DFT results

* the reaction Ru(cymene)(chd)* + O* → Ru(cyclo[CH2CHCHCHCHCH])(cymene)* + OH* on Ru(10-15), chd: 1,3-cyclohexadiene, cymene: p-cymene: r2SCAN+rVV10//rev-vdW-DF2 (remark: the same calculation in rev-vdW-DF2 missed its lab check; the barrier may be far too high, as the path may not begin at the reactant's lowest pose) Ea relative to separately adsorbed reactants 1.36 eV